First-principles data

Compound	Symmetry	System	Functional	Electronic density of states near the Fermi level (within about 0.2 eV) [states/eV per atom]
CuGe2SnO5	P3m1	+1.5% uniaxial strain along [1-100]	DFT (LDA)	0.289